Calculated properties

[DFT-r2SCAN] Al diffusion along the Σ7 (21-30)[0001] symmetric tilt grain boundary in hcp Ru (remark: this method missed its lab check): segregation energy relative to the most stable site in bulk Ru (negative = favourable) = -0.75 eV